formula, symmetry, theory, result
orthorhombic Cu5ScZn7, Imm2, r2SCAN, mean Bader charge (Sc) 1.61 e; mean Bader charge (Cu) -0.30 e; mean Bader charge (Zn) -0.01 e
LiH2SeI, Pmma, HSE06, computed band gap 4.26 eV
orthorhombic CoGa4PdSc2, Amm2, r2SCAN, resistivity times mean free path along worst axis 27.0 ×10⁻¹⁶ Ω m²
rhombohedral cesium beryllium borate fluoride, R32, r2SCAN, quadrupole coupling size (Be) 0.171 MHz; highest NQR line (Be) 0.086 MHz; field gradient Vzz (B) 2.60 ×10²¹ V/m²; field gradient's asymmetry (B) 0.00; quadrupole coupling size (B) 2.55 MHz; highest NQR line (B) 1.28 MHz
orthorhombic In3Pt, Pnma, r2SCAN, resistivity times mean free path along worst axis 23.4 ×10⁻¹⁶ Ω m²
rhombohedral B2O6PbRa, R-3, r2SCAN, "electrons per atom (filled shells, Pb 6s) 0.9; band centre from the valence band top (filled shells, Pb 6s) -7.52 eV; electrons per atom (filled shells, Pb 6p) 0.9; band centre from the valence band top (filled shells, Pb 6p) -4.37 eV; electrons per atom (filled shells, B 2p) 1.0; band centre from the valence band top (filled shells, B 2p) -3.97 eV"
CeIr5, P6/mmm, r2SCAN, log moment slope with log volume 12.5; hydrostatic bulk modulus 252 GPa
monoclinic FeO5SbSr, C2/c, r2SCAN+U, volume 13.7 Å³ per atom